First-principles data

gas-phase dissociative electron attachment e⁻ + In(NMe2)3 → In(NMe2)2 + NMe2⁻ | B2GP-PLYP-D3(BJ)//ωB97X-D3(BJ) (remark: not checked against measurements) | thermochemical threshold E_th(0 K): 1.88 eV
gas-phase dissociative electron attachment e⁻ + SnMe3(NSi2H6) → SnMe3⁻ + NSi2H6 | r2SCAN-D4//ωB97X-D3(BJ) (remark: not checked against measurements) | thermochemical threshold E_th(0 K): 1.96 eV
gas-phase dissociative ionization e⁻ + WOCl4(SMe2) → WOCl4 + Me2S⁺ + 2 e⁻ | PBE0-D3(BJ)//ωB97X-D3(BJ) (remark: not checked against measurements) | thermochemical threshold E_th(0 K): 9.19 eV
dissociative attachment of a free electron to SiHCl2Br (gas phase, products SiHCl2⁻ and Br) | PBE0-D3(BJ)//ωB97X-D3(BJ) (remark: not checked against measurements) | thermochemical threshold E_th(0 K): 1.67 eV
dissociative electron capture by gaseous WFCl to give WF + Cl⁻ | PBE0-D3(BJ)//ωB97X-D3(BJ) (remark: not checked against measurements; includes a large, rough spin-orbit shift; a ground state's spin is unsure) | thermochemical threshold E_th(0 K): 1.05 eV
gas-phase dissociative ionization e⁻ + Ga(NMe2)2 → Ga(NMe2)⁺ + NMe2 + 2 e⁻ | r2SCAN-D4//ωB97X-D3(BJ) (remark: not checked against measurements) | thermochemical threshold E_th(0 K): 8.36 eV
dissociative electron capture by gaseous CaI2 to give CaI + I⁻ | B2GP-PLYP-D3(BJ)//ωB97X-D3(BJ) (remark: not checked against measurements) | thermochemical threshold E_th(0 K): 0.64 eV
the gas-phase dissociative ionization e⁻ + AlCl3(NCMe) → AlCl3⁺ + MeCN + 2 e⁻, NCMe: acetonitrile | B2GP-PLYP-D3(BJ)//ωB97X-D3(BJ) (remark: not checked against measurements) | thermochemical threshold E_th(0 K): 12.65 eV
the gas-phase dissociative ionization e⁻ + PdOCl → PdO + Cl⁺ + 2 e⁻ | B2GP-PLYP-D3(BJ)//ωB97X-D3(BJ) (remark: not checked against measurements) | thermochemical threshold E_th(0 K): 15.97 eV
the gas-phase dissociative electron attachment e⁻ + ZrH(NHMe)3 → Zr(NHMe)3 + H⁻ | ωB97M-V//ωB97X-D3(BJ) (remark: not checked against measurements) | thermochemical threshold E_th(0 K): 2.46 eV
gas-phase dissociative ionization e⁻ + tmeda → CH2NMe2⁺ + CH2NMe2 + 2 e⁻, parent molecule: tetramethylethylenediamine | ωB97M-V//ωB97X-D3(BJ) | thermochemical threshold E_th(0 K): 8.48 eV
gas-phase dissociative electron attachment e⁻ + SiH3(CH2SiMe3) → SiH2(CH2SiMe3)⁻ + H | ωB97M-V//ωB97X-D3(BJ) (remark: not checked against measurements) | thermochemical threshold E_th(0 K): 2.56 eV
gas-phase ion-pair formation e⁻ + AlMe(NHtBu) → AlMe⁺ + NHtBu⁻ + e⁻ | CCSD(T)//ωB97X-D3(BJ) (remark: not checked against measurements) | thermochemical threshold E_th(0 K): 9.74 eV
gas-phase dissociative ionization e⁻ + ZnMe(NHMe) → ZnMe⁺ + NHMe + 2 e⁻ | r2SCAN-D4//ωB97X-D3(BJ) (remark: not checked against measurements) | thermochemical threshold E_th(0 K): 10.48 eV
gas-phase ion-pair formation e⁻ + CH2C≡CH → C2H⁻ + CH2⁺ + e⁻, parent molecule: propargyl radical | CCSD(T)//ωB97X-D3(BJ) (remark: not checked against measurements) | thermochemical threshold E_th(0 K): 13.55 eV
gas-phase dissociative ionization e⁻ + SnCl3(OMe) → SnCl3⁺ + OCH3 + 2 e⁻ | r2SCAN-D4//ωB97X-D3(BJ) (remark: not checked against measurements) | thermochemical threshold E_th(0 K): 11.56 eV
the gas-phase dissociative ionization e⁻ + YI → Y + I⁺ + 2 e⁻ | r2SCAN-D4//ωB97X-D3(BJ) (remark: not checked against measurements; includes a large, rough spin-orbit shift; an atom's spin-orbit lowering may be too small) | thermochemical threshold E_th(0 K): 13.79 eV
NH2⁻ formation from gaseous TiF3(NH2) by electron-induced ion-pair dissociation, leaving TiF3⁺ | B2GP-PLYP-D3(BJ)//ωB97X-D3(BJ) (remark: not checked against measurements) | thermochemical threshold E_th(0 K): 12.26 eV
the gas-phase dissociative ionization e⁻ + ZrI4 → ZrI3 + I⁺ + 2 e⁻ | PBE0-D3(BJ)//ωB97X-D3(BJ) (remark: not checked against measurements; includes a large, rough spin-orbit shift) | thermochemical threshold E_th(0 K): 13.78 eV
gas-phase dissociative electron attachment e⁻ + MnCpF → MnCp⁻ + F | PBE0-D3(BJ)//ωB97X-D3(BJ) (remark: not checked against measurements) | thermochemical threshold E_th(0 K): 4.80 eV
gas-phase dissociative electron attachment e⁻ + FeCpEt(CO) → FeCpEt⁻ + CO | ωB97M-V//ωB97X-D3(BJ) (remark: not checked against measurements; far from the other functionals; a ground state's spin is unsure) | thermochemical threshold E_th(0 K): -0.08 eV
the gas-phase ion-pair formation e⁻ + InMe(OtBu) → InMe⁺ + OtBu⁻ + e⁻ | r2SCAN-D4//ωB97X-D3(BJ) (remark: not checked against measurements) | thermochemical threshold E_th(0 K): 7.57 eV
the gas-phase dissociative electron attachment e⁻ + CrOCl → CrO⁻ + Cl | B2GP-PLYP-D3(BJ)//ωB97X-D3(BJ) (remark: not checked against measurements; spin-contaminated; a ground state's spin is unsure) | thermochemical threshold E_th(0 K): 2.96 eV
F⁻ + MoOF3⁺ ion-pair channel of gas-phase MoOF4 under electron impact | ωB97M-V//ωB97X-D3(BJ) (remark: not checked against measurements) | thermochemical threshold E_th(0 K): 10.16 eV